Calculated properties

1. triclinic CaSi2O5, Al atom occupying a Si lattice site, crystallographic site 1a located at 0, 0, 0: HSE06 (remark: further charges may be stable) transition level above valence band (0/-1) 0.80 eV, transition level below conduction band (0/-1) 6.13 eV
2. Be2SnGeP4 in I-4, Be on Ge's site: r2SCAN with HSE06 band edges (remark: further charges may be stable) transition level above valence band (-1/-2) 0.18 eV, transition level below conduction band (-1/-2) 1.45 eV
3. rhombohedral LaOF in R-3m, S on F's site: HSE06 (remark: further charges may be stable) transition level above valence band (+3/+1) 1.46 eV, transition level below conduction band (+3/+1) 4.39 eV, transition level above valence band (+1/-1) 2.19 eV, transition level below conduction band (+1/-1) 3.66 eV
4. thallium bismuth sulfide in R-3m, Bi antisite on the Tl site: r2SCAN+rVV10 with HSE06 band edges transition level above valence band (+2/+1) 0.83 eV, transition level below conduction band (+2/+1) 0.00 eV, transition level above valence band (+1/0) 0.83 eV, transition level below conduction band (+1/0) 0.00 eV
5. corundum (alumina), complex of a Hf atom occupying an Al lattice site and a Ge atom occupying an Al lattice site: HSE06 (remark: some electrons of Ge_Al–Hf_Al(-4) may be the host's own; Ge_Al–Hf_Al(-4) may not be converged; the host may rearrange around Ge_Al–Hf_Al(-4)) transition level above valence band (-2/-4) 8.09 eV, transition level below conduction band (-2/-4) 0.02 eV
6. HgCdTe2 in P3m1, La atom occupying a Hg lattice site: r2SCAN+rVV10 with HSE06 band edges transition level above valence band (+1/0) 0.61 eV, transition level below conduction band (+1/0) 0.00 eV
7. IGZO in P2/m, complex of F at an interstitial site and a F atom occupying an O lattice site, ordered mixed crystal: r2SCAN transition level above valence band (+1/0) -0.13 eV
8. periclase (magnesium oxide), H at an interstitial site: PBE0 transition level above valence band (+1/-1) 5.23 eV
9. YIn3S6 in P21/m, Zr atom occupying an Y lattice site: HSE06 (remark: further charges may be stable) transition level above valence band (+1/0) 1.98 eV, transition level below conduction band (+1/0) 0.00 eV
10. Tb3CuSiSe7 in P63, N atom occupying a Se lattice site, Wyck. 6c, x/a = 0.1, y/b = 0.58, z/c = 0.74: r2SCAN with HSE06 band edges (remark: further charges may be stable; 4f levels left out) transition level above valence band (0/-1) 0.35 eV, transition level below conduction band (0/-1) 2.00 eV
11. In3AlP4 in P-43m, Mg on In's site: HSE06 transition level above valence band (0/-1) 0.08 eV, transition level below conduction band (0/-1) 1.92 eV
12. AgAl3As2Te2 in P-4m2, Ni atom occupying an Al lattice site, 1d site at (0, 0, 0.5): r2SCAN+rVV10 with HSE06 band edges (remark: further charges may be stable) transition level above valence band (-1/-2) 1.15 eV, transition level below conduction band (-1/-2) 0.38 eV
13. diamond-cubic Ge in Fd-3m, In on Ge's site next to a vacancy of Ge: HSE06 transition level above valence band (0/-1) 0.13 eV, transition level below conduction band (0/-1) 0.61 eV, transition level above valence band (-1/-2) 0.37 eV, transition level below conduction band (-1/-2) 0.38 eV, transition level above valence band (-2/-3) 0.58 eV, transition level below conduction band (-2/-3) 0.17 eV
14. KNaS in Pnma, Mn atom occupying a Na lattice site: r2SCAN with HSE06 band edges (remark: further charges may be stable) transition level above valence band (+1/0) 3.58 eV, transition level below conduction band (+1/0) 0.04 eV
15. barium dititanate in Pnma, native O interstitial: r2SCAN with HSE06 band edges transition level above valence band (+2/+1) 0.85 eV, transition level below conduction band (+2/+1) 3.69 eV, transition level above valence band (+1/0) 1.12 eV, transition level below conduction band (+1/0) 3.42 eV, transition level above valence band (0/-2) 3.02 eV, transition level below conduction band (0/-2) 1.51 eV
16. calcium titanium silicate in C2/c, vacant Si site: r2SCAN with HSE06 band edges (remark: further charges may be stable) transition level above valence band (-2/-4) 2.16 eV, transition level below conduction band (-2/-4) 2.53 eV
17. Ca4GeP4 in P42/nmc, Li on Ca's site: r2SCAN with HSE06 band edges (remark: further charges may be stable) transition level above valence band (0/-1) 0.25 eV, transition level below conduction band (0/-1) 0.56 eV
18. C-type lanthanum oxide, native O interstitial: DD-RSH-CAM transition level above valence band (+2/+1) 1.18 eV, transition level below conduction band (+2/+1) 5.03 eV, transition level above valence band (+1/0) 1.41 eV, transition level below conduction band (+1/0) 4.80 eV, transition level above valence band (0/-2) 2.60 eV, transition level below conduction band (0/-2) 3.62 eV
19. huntite (CaMg3(CO3)4), native O interstitial: HSE06 (remark: further charges may be stable) transition level above valence band (0/-1) 2.60 eV, transition level below conduction band (0/-1) 4.43 eV, transition level above valence band (-1/-2) 3.18 eV, transition level below conduction band (-1/-2) 3.85 eV
20. Cu2HgGeSeS3 in Cm, Sb atom occupying a Ge lattice site: r2SCAN with HSE06 band edges transition level above valence band (+1/0) 0.84 eV, transition level below conduction band (+1/0) 0.10 eV
21. diamond cubic silicon, complex of Fe at an interstitial site and C on a lattice site: r2SCAN transition level above valence band (+1/0) 0.23 eV
22. magnesium orthoborate in Pnnm, C atom occupying an O lattice site, Wyckoff position 4g (0.25, 0.68, 0): r2SCAN with HSE06 band edges (remark: further charges may be stable) transition level above valence band (0/-1) 3.06 eV, transition level below conduction band (0/-1) 4.20 eV, transition level above valence band (-1/-2) 5.79 eV, transition level below conduction band (-1/-2) 1.48 eV
23. magnesium bismuthate in P42/mnm, Sn atom occupying a Bi lattice site: HSE06 (remark: further charges may be stable) transition level above valence band (0/-1) 0.64 eV, transition level below conduction band (0/-1) 0.40 eV
24. Cu2MgSiSe2S2 in Fmm2, vacant Se site: HSE06 transition level above valence band (+2/0) 0.25 eV, transition level below conduction band (+2/0) 2.16 eV